At the revPBE level, Y3Ni2PdAl3 (P-6) (remark: doubtful: it includes the strain energy of another functional's geometry) shows an energy of mixing from YPdAl and YNiAl in the P-62m structure of -7.919 meV/atom.
According to r²SCAN, Y3NiPd2Al3 (P-6) (remark: doubtful: it includes the strain energy of another functional's geometry) has an energy of mixing from YPdAl and YNiAl in the P-62m structure of 14.92 meV/atom.